Calculated properties

DFT-r2SCAN predicts that magnesium tetrahydroaluminate (C2/m, No. 12) has a theoretical energy band gap of 3.70 eV.